Calculations on PdSe (100) on SrY₂O₄ (100) with r2SCAN+rVV10 yield an interface separation energy of 1.30 J m⁻², a minimum atom–atom distance between film and substrate of 2.11 Å and a dipole-induced potential shift at the interface of 2.09 eV. Calculations on Ge(001)/NiGe(001) heterointerface with In atoms occupying Ge sites (sheet concentration of 1.03×10¹⁴ atoms/cm²) with HSE06 (remark: the contact is strongly strained; this method puts another site lower; an idealized interface; the same calculation in r2SCAN failed its lab check) yield a substitutional impurity energy in the bulk of the germanium, referenced to the principal interfacial site of 1.04 eV, a relative energy (Ge site in the 3rd Ge atomic layer vs. main interface site) of 0.31 eV, a relative energy when substituting for Ge in the first Ge atomic layer (main interface site = 0) of 0.00 eV, an energy to move the dopant from the main interface site to the Ge site in the third atomic layer of NiGe of -0.06 eV and a relative energy (Ge site in bulk-like NiGe vs. main interface site) of 0.52 eV. Calculations on Bi on amorphous HfO2 with r2SCAN with HSE06 band edges (remark: a learned potential made the glass; doubtful) yield a hole Schottky barrier of 3.455 eV. Calculations on a Ho (0001)/ZrCoBi (110) Schottky contact with r2SCAN+rVV10 with HSE06 band edges (remark: this method failed a lab check: a barrier's change between two metals on one substrate; 4f levels left out) yield an electron Schottky barrier of 0.45 eV and a hole Schottky barrier of 0.84 eV. Calculations on NdSe (100) on ScF₃ (100) with r2SCAN+rVV10 (remark: this method failed a lab check: work of separation) yield an interface separation energy of 0.51 J m⁻². With r2SCAN+rVV10, we obtain for Ti₈C₅ (011̄2) on ErMg (100) an interface separation energy of 2.29 J m⁻², a minimum atom–atom distance between film and substrate of 2.49 Å and a ΔΦ (film relative to the substrate) of 0.84 eV. With r2SCAN with HSE06 band edges, we obtain for Sc₃Si₅ on top of CdSe (0001) (remark: this method failed a lab check: a barrier's change between two contacts on one III–V crystal; this method failed a lab check: a barrier's change between two nitrides or other such compounds on Si or Ge) an electron Schottky barrier of -0.42 eV and a hole Schottky barrier of 1.83 eV. Calculations on a Ta₂GaC (0001)/MgGeAs₂ (110) Schottky contact with r2SCAN+rVV10 with HSE06 band edges (remark: this method failed a lab check: a barrier's change between two metals on one substrate) yield an electron Schottky barrier of 0.60 eV and a hole Schottky barrier of 0.91 eV.